crystal; space group; method; remark; E_mix (ref. LaBiO2I2 and LaBiO2Br2, both P4mm) [meV per atom]
LaBiO2IBr; Imm2; r2SCAN+rVV10; doubtful: it includes the strain energy of another functional's geometry; 9.638